DFT results

* Pt4Ru4Mo4WTa3 in No. 71: r²SCAN+SOC (remark: doubtful: it includes the strain energy of another functional's geometry) energy of formation -0.3 eV per atom
* Al2PdPt8(001) surface in No. 12, 11.9 Å thick film: PBEsol density of states within about 0.2 eV of the Fermi level 0.866 states/eV per atom
* Ru2LaSb2 in No. 129, neutral missing lanthanum atom, relative to the pure elements, supercell of 30 atoms: rMS-RPBEl (remark: doubtful: it includes the strain energy of another functional's geometry) defect formation energy 4.6 eV
* BiMgBa2O6 in No. 225, neutral missing barium atom, 30 atoms per supercell: PBEsol density of states within about 0.4 eV of the Fermi level 0.870 states/eV per atom